First-principles data

crystal & case & method & remark & result \\
\hline
hydroxylated In2O3 (bixbyite) (111), 3.4 bridging OH/nm^2 & reaction O-H* + Sn(NMe2)4 → O-Sn(NMe2)3* + HNMe2 (first ligand exchange), 1.78 nm² surface cell & rev-vdW-DF2//r2SCAN+rVV10 & not checked against measurements & pre-reaction adsorption energy, negative when bound -1.44 eV; net reaction energy including product desorption, from separated reactants to separated products -1.62 eV; energy of the adsorbed products relative to the separated reactants, before desorption -1.89 eV; energy required to desorb the gaseous product 0.27 eV \\
SnO2 (rutile, P4₂/mnm, clean (110) surface) & ligand transfer O* + Hhfac → O-H* + hfac*, which hands hfac to a top Sn atom (originally bonded to 5 O), 1.29 nm² surface cell & r2SCAN+rVV10 & not checked against measurements; sensitive to the slab's thickness & binding energy of the reactant on the surface before reaction (negative if bound) -1.75 eV; reaction energy relative to the separated reactants -3.24 eV \\